Task: estimate the r2SCAN meta-GGA result for Y₄CNS₂ [P2/m].
Answer: density of states within about 0.4 eV of the Fermi level 0.227 states/eV per atom

Q: What does MACE-MPA-0+D3(BJ) (machine-learned potential) give for Hf2STe3 [P-3m1]?
A: The energy of formation is -1.01 eV/atom.